First-principles data

Formula	System	Theory	Remark	Segregation energy from a substitutional site in bulk TiN (negative if bound) (most stable site) [eV]
Cu substituting for Ti at the Σ13 (510)[001] symmetric tilt grain boundary in rock-salt TiN	one impurity atom per 0.91 nm²	RPBE	not checked against measurements; the solute relaxes over 1 Å off that site	-0.75